Simulation summary

According to LDA, a 2D sheet of ordered AlSe0.5S0.5 (remark: doubtful) has an electron effective mass m* of 0.51 m₀.

According to GGA-PBEsol, Ga4 Li3 Na1 S8 [P-4] has an electron effective mass m* of 0.33 m₀.